Calculated properties

Compound & Space group & Method & σ$_{abs}$/V for a small spherical nanoparticle in water at λ = 400–700 nm [μm²/μm³] & σ$_{abs}$/V for a small spherical nanoparticle in water at λ = 700–1350 nm [μm²/μm³] \\
\hline
HfMo$_2$Be$_9$ & R$\bar{3}$m & r²SCAN & 11 & 3.3 \\